Formula & Space group & Functional & Density of states within about 0.2 eV of the Fermi level [states/eV per atom] \\
\hline
monoclinic CoNbHfGe2 & C2/m, monoclinic & OFR2 & 0.512 \\